Computed values

Cd2SiGeP2As2 in P1, No. 1 / PBE0 (remark: doubtful: it includes the strain energy of another functional's geometry) / energy of mixing from CdSiPAs and CdGePAs in the Cc structure: -0.315 meV/atom
wolframite-type MgMoO4 in P2/c, No. 13 / MACE-MPA-0+D3(BJ) (machine-learned potential) / bulk modulus: 134 GPa
Ba3Cr2O8 in R-3m, No. 166, substitutional La impurity at the Ba site (La_Ba) (6-fold site), 1 in 6 / hybrid DFT (HSE06) (remark: doubtful: the cells may differ in a second way, such as a distortion that only some of them made, so their differences needn't come from the stated change) / density of states within about 0.4 eV of the Fermi level: 0.094 states/eV per atom
CaPb4S5 in Immm, No. 71 / DFT (LDA) (remark: without LO-TO splitting) / highest zone-center phonon: 255 cm⁻¹
InAlNSb in P3m1, No. 156, neutral antisite Sb on the In sublattice (Sb_In) (3-fold site), 32-atom cell, from the pure elements / DFT-PBEsol / formation energy: 1.32 eV
Ti2Cu3Al3 in Pmmm, neutral Cu-on-Ti antisite, 32-atom cell, from the pure elements / r2SCAN+D3(BJ)-ATM / formation energy: 1.02 eV
ScCu9Al2 in C2/m, No. 12, neutral antisite Cu on the Al sublattice (Cu_Al), 36-atom cell, from the pure elements / PET-OMAD-S (machine-learned potential) / formation energy: 0.87 eV
PbSnSSe in Cm / r2SCAN+SOC (remark: doubtful: the gap is so narrow that the bands may be crossed or inverted) / theoretical smallest direct gap: 0.114 eV
InGa4N2As3 in R3m, No. 160, (11-20) surface plane, 5.6 Å film / HSEsol (remark: doubtful: the cell's symmetry or starting geometry may have kept it from a lower structure) / ionization energy: 5.44 eV
Mg2CdTeO6 in R3, No. 146, neutral Te monovacancy (V_Te), 40-atom cell, from the pure elements / hybrid DFT (HSE06) (remark: doubtful: it includes the strain energy of another functional's geometry) / formation energy: 12.45 eV
BaSbO3 in C2/m, No. 12 / DFT (LDA) (remark: doubtful) / hole mass (harmonic mean over directions): 0.625 m_e
Pd4NiIn5 in P4/mmm, No. 123, (110) surface plane, 9.1 Å film / hybrid DFT (HSE06) (remark: doubtful: it includes the strain energy of another functional's geometry) / surface energy: 0.91 J/m²
Ba2Zn in I4/mcm, (101) surface, 8.2 Å film / optPBE-vdW / density of states within about 0.2 eV of the Fermi level: 1.589 states/eV per atom
NbRu3Si2 in P4/mmm, Ta substituting for Nb, 1 in 4 / SOGGA (remark: doubtful: it includes the strain energy of another functional's geometry) / substitution energy: -0.13 eV
CaGa2As2O7 in R32, No. 155, substitutional S impurity at the O site (S_O) (2-fold site), 1 in 21 / hybrid DFT (HSE06) / theoretical widest gap near the Fermi level: 4.600 eV / theoretical gap between filled and empty levels: 4.600 eV
TiAl2 in Pmmn, (100) surface, 6.2 Å film / DFT (LDA) / density of states within about 0.2 eV of the Fermi level: 0.855 states/eV per atom
Hg3Se2Te in Cc, No. 9, substitutional Sb impurity at the Te site (Sb_Te), 1 in 6 / SG4 (remark: doubtful: it includes the strain energy of another functional's geometry) / substitution energy: 0.96 eV
HfTi2Al4 in I4/mmm, No. 139, (101) surface plane, 12.4 Å film / DFT (r2SCAN) / work function: 4.50 eV
Rb2HgO2 in I4/mmm, No. 139, (110) surface plane, 8.7 Å film / DFT-PBEsol / ionization energy: 3.92 eV
KHBr2 in P63/mmc, No. 194, (11-20) surface plane, 10.2 Å film / hybrid DFT (HSE06) / theoretical band gap: 5.56 eV
BaScCuSe3 in P21/m, No. 11, (010) surface plane, 4.0 Å film / HSEsol / electron affinity: 2.73 eV
TbCuSb2 in P4/nmm, No. 129, (100) surface plane, 4.3 Å film / DFT-PBEsol / work function: 3.91 eV
HfTaCN in R-3m, No. 166, (11-20) surface plane, 4.8 Å film / HISS (remark: doubtful: it includes the strain energy of another functional's geometry) / surface energy: 3.47 J/m²
V5Ga2Si in I4/mcm / DFT (r2SCAN) / density of states within about 0.4 eV of the Fermi level: 0.555 states/eV per atom